Within r2SCAN, O-vacancy defect in a-InGaZnO4 cooled at 3 K ps⁻¹ (mean over O sites bonded to 3 Ga) (remark: a learned potential made the glass; not checked against measurements) is found to have a relative site energy versus the average O site (q = +2) of 0.35 eV.